MACE-MPA-0+D3(BJ) (machine-learned potential) predicts that ordered YOBr0.5I0.5 in P4mm (remark: doubtful: it relaxed to a cell whose proportions differ from the given one's by over 8%) has a ΔH_f of -3.1 eV/atom.
HSE gives Hf2Rh2In in P4/mbm (remark: doubtful: it includes the strain energy of another functional's geometry) a ΔH_f of -0.9 eV/atom.